[RPBE//r²SCAN+rVV10] clean Mo(110), reaction benzotriazole → C6H4N3* + H* (by C-H scission), slab cell with a surface area of 1.12 nm² (remark: r2SCAN+rVV10 missed its lab check on barriers): activation barrier (from the adsorbed state) = 0.77 eV, transition-state energy (relative to the separated reactants) = -0.62 eV
[rev-vdW-DF2] adsorbed C2H6 on Cu(111): zero-point energy change on adsorption = 0 eV, net Bader charge on the adsorbate = -0.03 e, work function change on adsorption (one adsorbate per 0.9 nm²) = -0.20 eV, highest harmonic wavenumber of the adsorbate = 3009 cm-1
[r²SCAN+rVV10] a-SiO2 terminated by OH at an areal density of 4.1 nm⁻², band of the O-H stretch of hydrogen-bonded OH bonded to Si (the lower in wavenumber of 2 such; one mode per cell) at the reacting site after the step O-H* + SiMe3Cl → O-SiMe3* + HCl, A_cell = 1.5 nm² (remark: such values missed their lab check in r2SCAN+rVV10; one small patch, and a learned potential made the glass; the product may have lower forms): harmonic wavenumber = 3427 cm-1, harmonic wavenumber with D in place of H = 2499 cm-1
[LAK on r²SCAN geometries] amorphous indium gallium zinc oxide with an atomic ratio of In:Ga:Zn = 4:2:3, O atom (bonded to 1 In and 2 Zn; 3.91 Å from the defect) at an O vacancy holding one H (charge +1; as H on metal; the missing O was bonded to 2 In and 2 Zn; nearest metals In at 2.0 Å, Zn at 2.2 Å, In at 2.3 Å, Zn at 2.6 Å and In at 3.4 Å) (remark: such values missed their lab check; a learned potential made the glass): quadrupole coupling C_Q of ¹⁷O = 4.41 MHz
[PBEsol ΔSCF on r²SCAN+rVV10 geometries] clean W(110), surface W atom (bonded to H and 10 W, and to As of the adsorbate; level with the adsorbate-free surface's top heavy atom; one of 3 alike) beside reacted AsH3 (split into As (on W) and 3 × H (on W)), θ = 0.88 nm⁻² (remark: its lab check passed, but had no case like this; other products may be lower): core-level W 4f7/2 binding energy (from the Fermi level, calibrated to one measured line) = 31.28 eV, core-level W 4f7/2 binding-energy shift (relative to the substrate's own line) = -0.11 eV
[ωB97M-V//ωB97X-D3(BJ)] rearranged CH2BrI⁺ → CH2Br + I⁺ (gas phase) (remark: not checked against measurements): dissociation energy at 0 K = 2.93 eV
[scalar-relativistic r²SCAN] an isolated pair of neutral Cl and Ca atoms, lowest electronic state found: highest occupied orbital energy (1.6 Å apart) = -3.03 eV, highest occupied orbital energy (1.8 Å apart) = -3.19 eV, highest occupied orbital energy (2 Å apart) = -3.41 eV
[r2SCAN meta-GGA] amorphous indium gallium zinc oxide with an atomic ratio of In:Ga:Zn = 5:1:6, Zn atom (bonded to 4 O at 1.94 to 2.14 Å), no defects, quench #3 (remark: such values missed their lab check; a learned potential made the glass): quadrupole coupling C_Q of ⁶⁷Zn = -24.8 MHz, field-gradient asymmetry η = 0.74
[r2SCAN meta-GGA] a-InGaZnO4 at a low density of 4.75 g/cm³, O atom (bonded to 1 In and 3 Zn; 3.64 Å from the defect) at interstitial H (charge -1; as a hydroxyl; nearest metals Ga at 2.4 Å, Zn at 2.6 Å, In at 2.8 Å, Zn at 3.3 Å and Zn at 3.4 Å) (remark: not checked against measurements; a learned potential made the glass; metals trap two of the electrons, and in HSE06 such forms are almost never as stable as charge +1; includes a lasting rearrangement of the glass; without the cell's charged background, about 0.2 eV higher per unit of positive charge; with the core hole its sign may differ): initial-state O 1s binding-energy shift (relative to its element's mean in the defect-free film) = 0.57 eV, initial-state O 1s binding-energy shift (relative to the same atom without the defect) = -0.19 eV
[rev-vdW-DF2] N-precovered Ru(0001) (5.9 N per nm²) with adsorbed C2, lateral cell area: 1.02 nm² (remark: the layer rearranges into a higher form than its reference, and a lower one may exist): shortest bond from adsorbate C to surface Ru = 2.02 Å, C-C bond length within the adsorbate = 1.34 Å
[HSE06 on r²SCAN+rVV10 geometries] α-In2Se3 vdW bilayer stacked AbBcA BaCcB with fourfold coordination in the two outer cation planes, strain: -1% biaxial, stacking order: bottom → top, anions: uppercase (remark: not checked against measurements; a layer's own planes slip at some shifts, so it may keep its form only by symmetry): calculated band gap = 1.40 eV
[scalar-relativistic LDA] isolated neutral Ni–Cd diatomic system, lowest-energy state found, with respect to the isolated atoms (remark: not checked against measurements): interaction energy (0.3 Å apart) = 8443.0 eV, interaction energy (0.35 Å apart) = 5675.7 eV, interaction energy (0.4 Å apart) = 3942.6 eV, interaction energy (0.45 Å apart) = 2839.6 eV, interaction energy (0.5 Å apart) = 2057.4 eV, interaction energy (0.6 Å apart) = 1075.7 eV